{"compound": "gaseous Ti(CH2SiMe3)Cl3", "system": "name: trichloro(trimethylsilylmethyl)titanium", "method": "binary-encounter-Bethe (BEB) theory on G0W0 levels//ωB97X-D3(BJ)", "remark": "not checked against measurements", "100 eV total electron ionisation (EI) cross-section [Å²]": 28.4, "200 eV total electron ionisation (EI) cross-section [Å²]": 22.0, "500 eV total electron ionisation (EI) cross-section [Å²]": 12.7, "1000 eV total electron ionisation (EI) cross-section [Å²]": 7.63}
{"compound": "Ge- and Ti-codoped o-ZrO₂ (Pca2₁), Ge at 6.25% and Ti at 6.25% of the cation sublattice", "system": "stress-free, one quasi-random Zr28Ge2Ti2O64 cell", "method": "LDA", "remark": "not checked against measurements; the polar phase is strongly distorted", "lattice constant a [Å]": 5.218, "lattice constant b [Å]": 4.973, "unit-cell edge c [Å]": 5.007}